Computed values

compound & space group & theory & remark & result \\
\hline
Mg3HgZn2Te6 & P3m1 & AK13 & - & directionally averaged hole effective mass (harmonic mean) 0.413 m_0 \\
ordered HgBr0.75Cl0.75I0.5 & Fmm2 & HLE17 & doubtful & directionally averaged hole effective mass (harmonic mean) 1.872 m_0 \\
Na2SrOsO6 & Fm-3m & r2SCAN & doubtful & directionally averaged hole effective mass (harmonic mean) 2.861 m_0 \\
LiScTe2 & P-3m1 & WC & - & directionally averaged hole effective mass (harmonic mean) 0.265 m_0 \\
ZnAgAsO4 & Cmcm & r2SCAN & doubtful & directionally averaged hole effective mass (harmonic mean) 3.177 m_0 \\
ordered GaP0.8As0.2 & R3m & PBEsol & - & directionally averaged hole effective mass (harmonic mean) 0.197 m_0; G_Hill 50.96 GPa; E_Hill 126.5 GPa; single-crystal elastic constant C11 158.2 GPa; single-crystal elastic constant C12 48.09 GPa \\
Sr2CdO3 & Imm2 & PBEsol & doubtful & directionally averaged hole effective mass (harmonic mean) 1.230 m_0 \\
Fr2CaZnI6 & P-3m1 & r2SCAN+SOC & doubtful & directionally averaged hole effective mass (harmonic mean) 0.886 m_0 \\